First-principles data

At the DFT (PBEsol) level, IrPtGeSi (space group No. 31) shows an elastic Debye temperature of 353.4 K. According to DFT (PBEsol), CaLa$_{2}$CuAl$_{3}$Ge$_{2}$ (space group No. 38) has an elastic Debye temperature of 343.2 K.